{"formula": "HfTi2(11-20) slab", "sg": "P-6m2", "case": "11.6 Å thick", "xc": "GGA-PBEsol", "nearest-neighbor distance averaged over all atoms [Å]": 2.733, "vertical distance between the film's topmost and bottommost nuclei [Å]": 9.451, "min. internuclear distance [Å]": 2.631}
{"formula": "m-ZrO2(100) slab", "case": "15.2 Å thick", "xc": "GGA-PBEsol", "nearest-neighbor distance averaged over all atoms [Å]": 2.054, "vertical distance between the film's topmost and bottommost nuclei [Å]": 14.35, "min. internuclear distance [Å]": 1.952}
{"formula": "SrGe2(11-20) slab", "sg": "P-3m1", "case": "8.2 Å thick", "xc": "r²SCAN", "nearest-neighbor distance averaged over all atoms [Å]": 2.770, "vertical distance between the film's topmost and bottommost nuclei [Å]": 6.592, "min. internuclear distance [Å]": 2.487}
{"formula": "NbTaC2(110) slab", "sg": "P4/mmm", "case": "9.0 Å thick", "xc": "GGA-PBE", "nearest-neighbor distance averaged over all atoms [Å]": 2.142, "vertical distance between the film's topmost and bottommost nuclei [Å]": 6.814, "min. internuclear distance [Å]": 2.052}
{"formula": "Co2B(101) slab", "sg": "I4/mcm", "case": "6.4 Å thick", "xc": "GGA-PBEsol", "nearest-neighbor distance averaged over all atoms [Å]": 2.031, "vertical distance between the film's topmost and bottommost nuclei [Å]": 5.150, "min. internuclear distance [Å]": 1.988}
{"formula": "WMoSe4", "sg": "Pmmn", "case": "free-standing 2D crystal, 1 layer thick", "xc": "PBE+D3(BJ)", "nearest-neighbor distance averaged over all atoms [Å]": 2.532, "out-of-plane distance between the outermost atoms [Å]": 3.360, "unit cell dimension a [Å]": 3.284, "unit cell dimension b [Å]": 5.690}
{"formula": "Ga3Al2As5(100) slab", "sg": "Imm2", "case": "4.1 Å thick", "xc": "GGA-PBE", "nearest-neighbor distance averaged over all atoms [Å]": 2.429, "vertical distance between the film's topmost and bottommost nuclei [Å]": 2.558, "min. internuclear distance [Å]": 2.423}
{"formula": "beta-Ge3N4(0001) slab", "sg": "P63/m", "case": "7.7 Å thick", "xc": "GGA-PBEsol", "nearest-neighbor distance averaged over all atoms [Å]": 1.796, "vertical distance between the film's topmost and bottommost nuclei [Å]": 6.844, "min. internuclear distance [Å]": 1.725}
{"formula": "FePtNi(11-20) slab", "sg": "P3m1", "case": "5.3 Å thick", "xc": "GGA-PBEsol", "nearest-neighbor distance averaged over all atoms [Å]": 2.413, "vertical distance between the film's topmost and bottommost nuclei [Å]": 3.989, "min. internuclear distance [Å]": 2.341}
{"formula": "tetragonal WSi2(001) slab", "case": "15.6 Å thick", "xc": "GGA-PBEsol", "nearest-neighbor distance averaged over all atoms [Å]": 2.567, "vertical distance between the film's topmost and bottommost nuclei [Å]": 14.20, "min. internuclear distance [Å]": 2.533}
{"formula": "Sc3AlN4(11-20) slab", "sg": "R-3m", "case": "6.2 Å thick", "xc": "r²SCAN", "nearest-neighbor distance averaged over all atoms [Å]": 1.995, "vertical distance between the film's topmost and bottommost nuclei [Å]": 4.615, "min. internuclear distance [Å]": 1.873}
{"formula": "TiMoS4", "sg": "Cm", "case": "free-standing 2D crystal, 1 layer thick", "xc": "PBE+D3(BJ)", "nearest-neighbor distance averaged over all atoms [Å]": 2.404, "out-of-plane distance between the outermost atoms [Å]": 3.087, "unit cell dimension a [Å]": 3.200, "unit cell dimension b [Å]": 5.638}
{"formula": "VAsO5", "sg": "P-1", "case": "free-standing 2D crystal, 1 layer thick", "xc": "PBE+D3(BJ)", "nearest-neighbor distance averaged over all atoms [Å]": 1.678, "out-of-plane distance between the outermost atoms [Å]": 4.425, "unit cell dimension a [Å]": 6.041, "unit cell dimension b [Å]": 6.323}
{"formula": "eta-AuSn4(001) slab", "sg": "Ccce", "case": "13.3 Å thick", "xc": "GGA-PBE", "nearest-neighbor distance averaged over all atoms [Å]": 2.841, "vertical distance between the film's topmost and bottommost nuclei [Å]": 12.26, "min. internuclear distance [Å]": 2.758}
{"formula": "In2GaSb3(11-20) slab", "sg": "P3m1", "case": "4.5 Å thick", "xc": "GGA-PBEsol", "nearest-neighbor distance averaged over all atoms [Å]": 2.696, "vertical distance between the film's topmost and bottommost nuclei [Å]": 3.031, "min. internuclear distance [Å]": 2.607}
{"formula": "BaNi2PAs(100) slab", "sg": "I4mm", "case": "5.9 Å thick", "xc": "GGA-PBEsol", "nearest-neighbor distance averaged over all atoms [Å]": 2.421, "vertical distance between the film's topmost and bottommost nuclei [Å]": 4.640, "min. internuclear distance [Å]": 2.142}
{"formula": "MgCd3Te4(11-20) slab", "sg": "R3m", "case": "4.6 Å thick", "xc": "GGA-PBEsol", "nearest-neighbor distance averaged over all atoms [Å]": 2.732, "vertical distance between the film's topmost and bottommost nuclei [Å]": 2.813, "min. internuclear distance [Å]": 2.719}
{"formula": "CdZn4Se5", "sg": "I-4m2", "case": "(100) surface, 4.0 Å film", "xc": "LDA", "nearest-neighbor distance averaged over all atoms [Å]": 2.364, "vertical distance between the film's topmost and bottommost nuclei [Å]": 2.608, "min. internuclear distance [Å]": 2.341}
{"formula": "CaCo2P2(100) slab", "sg": "I4/mmm", "case": "5.8 Å thick", "xc": "GGA-PBE", "nearest-neighbor distance averaged over all atoms [Å]": 2.307, "vertical distance between the film's topmost and bottommost nuclei [Å]": 4.519, "min. internuclear distance [Å]": 2.099}
{"formula": "ZrTi2N3(010) slab", "sg": "Immm", "case": "4.4 Å thick", "xc": "GGA-PBEsol", "nearest-neighbor distance averaged over all atoms [Å]": 2.089, "vertical distance between the film's topmost and bottommost nuclei [Å]": 2.287, "min. internuclear distance [Å]": 2.060}
{"formula": "LiFeP(100) slab", "sg": "P4/nmm", "case": "5.5 Å thick", "xc": "GGA-PBEsol", "remark": "doubtful", "nearest-neighbor distance averaged over all atoms [Å]": 2.301, "vertical distance between the film's topmost and bottommost nuclei [Å]": 3.727, "min. internuclear distance [Å]": 2.136}
{"formula": "BaScGeSi(010) slab", "sg": "Amm2", "case": "6.4 Å thick", "xc": "GGA-PBE", "nearest-neighbor distance averaged over all atoms [Å]": 2.737, "vertical distance between the film's topmost and bottommost nuclei [Å]": 5.226, "min. internuclear distance [Å]": 2.413}
{"formula": "MnP-type PtSi(100) slab", "case": "8.4 Å thick", "xc": "GGA-PBEsol", "nearest-neighbor distance averaged over all atoms [Å]": 2.386, "vertical distance between the film's topmost and bottommost nuclei [Å]": 7.317, "min. internuclear distance [Å]": 2.347}
{"formula": "wurtzite InSb", "sg": "P63mc", "case": "(11-20) surface, 9.2 Å film", "xc": "r²SCAN", "nearest-neighbor distance averaged over all atoms [Å]": 2.816, "vertical distance between the film's topmost and bottommost nuclei [Å]": 7.475, "min. internuclear distance [Å]": 2.800}
{"formula": "Ti2CN(11-20) slab", "sg": "R-3m", "case": "6.1 Å thick", "xc": "GGA-PBE", "nearest-neighbor distance averaged over all atoms [Å]": 2.009, "vertical distance between the film's topmost and bottommost nuclei [Å]": 4.585, "min. internuclear distance [Å]": 1.977}
{"formula": "WMo2Si6(001) slab", "sg": "C222", "case": "19.9 Å thick", "xc": "GGA-PBE", "nearest-neighbor distance averaged over all atoms [Å]": 2.535, "vertical distance between the film's topmost and bottommost nuclei [Å]": 17.76, "min. internuclear distance [Å]": 2.440}
{"formula": "alpha-LiAlO2", "sg": "R-3m", "case": "(11-20) surface, 8.4 Å film", "xc": "GGA-PBEsol", "nearest-neighbor distance averaged over all atoms [Å]": 1.876, "vertical distance between the film's topmost and bottommost nuclei [Å]": 7.030, "min. internuclear distance [Å]": 1.764}
{"formula": "wurtzite AlAs", "sg": "P63mc", "case": "(10-10) surface, 6.9 Å film", "xc": "LDA", "nearest-neighbor distance averaged over all atoms [Å]": 2.389, "vertical distance between the film's topmost and bottommost nuclei [Å]": 5.088, "min. internuclear distance [Å]": 2.351}
{"formula": "In2GaAl2As5(11-20) slab", "sg": "R3m", "case": "6.2 Å thick", "xc": "GGA-PBEsol", "nearest-neighbor distance averaged over all atoms [Å]": 2.500, "vertical distance between the film's topmost and bottommost nuclei [Å]": 4.897, "min. internuclear distance [Å]": 2.428}
{"formula": "CdZnSe2(11-20) slab", "sg": "R3m", "case": "8.3 Å thick", "xc": "GGA-PBEsol", "nearest-neighbor distance averaged over all atoms [Å]": 2.452, "vertical distance between the film's topmost and bottommost nuclei [Å]": 6.930, "min. internuclear distance [Å]": 2.386}
{"formula": "SiC(11-20) slab", "sg": "P-6m2", "case": "7.7 Å thick", "xc": "GGA-PBE", "nearest-neighbor distance averaged over all atoms [Å]": 1.695, "vertical distance between the film's topmost and bottommost nuclei [Å]": 6.469, "min. internuclear distance [Å]": 1.364}
{"formula": "TlAlSSe(11-20) slab", "sg": "R3m", "case": "7.3 Å thick", "xc": "GGA-PBEsol", "nearest-neighbor distance averaged over all atoms [Å]": 2.519, "vertical distance between the film's topmost and bottommost nuclei [Å]": 6.962, "min. internuclear distance [Å]": 2.273}